the reaction CH2CNCH2* → CH2CN* + CH2* on Cu(111) was studied in harmonic transition-state theory on r²SCAN+rVV10//rev-vdW-DF2 (remark: the same calculation in rev-vdW-DF2 missed its lab check on barriers), where its log10 of the forward rate constant in s⁻¹ (200 °C) equals -0.2, its log10 of the forward rate constant in s⁻¹ (300 °C) equals 2.4, its log10 of the forward rate constant in s⁻¹ (400 °C) equals 4.2 and its log10 of the backward rate constant in s⁻¹ (300 °C, per site at unit coverages) equals 3.9.
Within rev-vdW-DF2, Pt_4 on Si(111):CH3, one CH3 per outermost Si atom (most stable configuration found, no reaction with the surface) (remark: the same calculation in r2SCAN+rVV10 missed its lab check; includes a reaction with the surface; rests on an intact structure that is metastable against reacting with the surface) is found to have a binding energy per atom against isolated adatoms (positive if bound) of -0.84 eV.
An In atom (bonded to 6 O; 2.65 Å from the defect) at interstitial H (charge -1; as a hydroxyl; nearest metals In at 2.5 Å, In at 2.5 Å, In at 2.7 Å, Zn at 2.8 Å and Zn at 2.8 Å) in a-InGaZnO4 (cooling rate 3 K/ps) was studied in HSE06 on r²SCAN geometries (remark: such values missed their lab check, which had only other elements; a learned potential made the glass; it may ionize in a larger cell; metals trap two of the electrons, and in HSE06 such forms are almost never as stable as charge +1; includes a lasting rearrangement of the glass; the sign means little, as η is near 1), where its quadrupole coupling C_Q of ¹¹⁵In equals 103 MHz.
Within rev-vdW-DF2, the surface step AlH2(N(CH3)3)* → AlH2* + N(CH3)3* on the Al/Co-terminated CoAl(110) surface (remark: this method missed its lab check) is found to have an activation barrier from the adsorbed reactant of 0.76 eV.
The reaction C5HF6O2* + H* → Hhfac at a full inhibitor layer of hexafluoroacetylacetone (enol) (bound by Hhfac + NH2* → C5HO2F6* + NH3; 1.7 per nm²) on a-Si3N4 surface bearing 4.3 NH2 groups and 4.3 NH groups per nm² (in-plane cell area 1.16 nm²) was studied in rev-vdW-DF2//r²SCAN+rVV10 (remark: r2SCAN+rVV10 missed its lab check on layers' densities and losses; its edge-sharing tetrahedra may be unusually reactive; one patch of a glass that a learned potential made; the slab has a lower form), where its activation barrier equals 3.54 eV, its reaction energy (to the adsorbed products) equals 3.11 eV, its reaction energy (to the separated products) equals 3.77 eV and its desorption energy of the gaseous product equals 0.66 eV.
a bilayer of α-In2Se3 (fourfold side up) on α-In2Se3 (fourfold side down) in AbBcA AcBbA stacking (anion positions in capital letters, lowest atomic plane first) was studied in r²SCAN+rVV10 (remark: not checked against measurements; a layer's own planes slip at some shifts, so it may keep its form only by symmetry), where its energy relative to AbBcA BaCcB stacking equals 99.90 meV per unit cell and its interlayer spacing between the facing atomic planes equals 3.888 Å.
N2 adsorbed on low-cristobalite SiO2(101) with a surface Si–CH3 density of 4.9 nm⁻² (non-dissociative adsorption, θ = 0.61 nm⁻²) was studied in rev-vdW-DF2//r²SCAN+rVV10 (remark: not checked against measurements), where its adsorption energy (negative if bound) equals -0.10 eV.
gaseous IrHCl4 was studied in ωB97X-D3(BJ), where its dipole moment equals 0.36 D.
The reaction MoO2Cl2 → MoO2Cl* + Cl* at a full inhibitor layer of isopropanol (bound by iPrOH → C3H7O* + ½ H2; 3.9 per nm²), less one molecule per cell, on clean Mo(110) surface (10 Pa gas pressure, 1.54 nm² cell) was studied in transition-state theory on rev-vdW-DF2//r²SCAN+rVV10 (remark: not checked against measurements; an upper limit; with estimated vibrations), where its log10 of the reaction probability per collision (400 °C) equals 0.0.
the gas-phase dissociative electron attachment e⁻ + InMe(SiH3) → In(SiH3)⁻ + CH3 was studied in PBE0-D3(BJ)//ωB97X-D3(BJ) (remark: not checked against measurements), where its thermochemical threshold energy at 0 K equals 0.48 eV.
Within HSE06, an interstitial iron atom in alpha-aluminum(III) oxide [No. 167] (charge 0, spin 1, about S6 symmetry, nucleus: O with 4 Al at 1.86 to 1.98 Å, 4.65 Å from the atom with the most spin, mean of 6 alike) is found to have a principal ¹⁷O hyperfine value (smallest in size) of -0.71 MHz, a principal ¹⁷O hyperfine value (middle in size) of -0.72 MHz, a principal ¹⁷O hyperfine value (largest in size) of -1.19 MHz and a core-polarization part of the isotropic ¹⁷O hyperfine coupling of 0.03 MHz.
BuSH adsorbed on TiN(111), with a full layer of O in the places of the next N, and H on one O in three (non-dissociative adsorption, θ = 1.08 nm⁻²) was studied in r²SCAN+rVV10 (remark: an idealized termination), where its net Bader charge on the adsorbate equals 0.08 e and its work function change on adsorption equals -0.02 eV.
Within HSE06 on r²SCAN geometries, a Ga atom (neighbours O at 1.78, 1.89, 1.89 and 1.90 Å; nearest metal Zn at 2.79 Å; 4.5 Å from the defect) at an O vacancy holding one H (charge 0; as H on metal; the missing O was bonded to 5 Zn; nearest metals Zn at 2.0 Å, Zn at 2.2 Å, Zn at 2.2 Å, Zn at 2.4 Å and Zn at 2.4 Å) in amorphous Ga-Zn oxide (Ga:Zn = 1:5) (remark: not checked against measurements; a learned potential made the glass; it may ionize in a larger cell; this method's Ga and In couplings were 30 to 70% too small in two measured radicals; the isotropic part lacks core polarization; this form is never the stable one in HSE06) is found to have an isotropic ⁶⁹Ga hyperfine coupling of 141 MHz, a principal ⁶⁹Ga hyperfine value (smallest in size) of 137 MHz, a principal ⁶⁹Ga hyperfine value (middle in size) of 137 MHz and a principal ⁶⁹Ga hyperfine value (largest in size) of 149 MHz.
Within HSE06, a substitutional nitrogen impurity at the carbon site complexed with a substitutional arsenic impurity at the silicon site in 4H-carborundum (4H polytype, charge +1, spin 1/2, on the hexagonal site of C and the quasi-cubic site of Si, about Cs symmetry, nucleus: N with 3 Si at 1.80 to 1.81 Å, part of the defect, 2.39 Å from the atom with the most spin) is found to have an isotropic ¹⁴N hyperfine coupling a of 72.9 MHz, an axial ¹⁴N hyperfine coupling b (A∥ = a + 2b) of 12.3 MHz, a quadrupole coupling eQVzz/h of ¹⁴N of -0.92 MHz, a field-gradient asymmetry η of 0.22, a net spin on the atom (in its Voronoi cell) of 0.245 electrons and a net s spin on the atom (in its PAW sphere) of 0.026 electrons.
Within RPBE//r²SCAN+rVV10, the reaction CoCp2 → C10H9Co* + H* (by C-H scission; CoCp2 = bis(cyclopentadienyl)cobalt) on bare Co(0001) (0.84 nm² cell) (remark: r2SCAN+rVV10 missed its lab check on barriers) is found to have a transition-state energy (relative to the separated reactants) of 0.39 eV.
Within r²SCAN+rVV10 with HSE06 band edges, an interstitial hydrogen atom in monoclinic diarsenic tritelluride (remark: a lower state may be missing; this method missed its lab check) is found to have a highest stable charge of 1 e and a lowest stable charge of -1 e.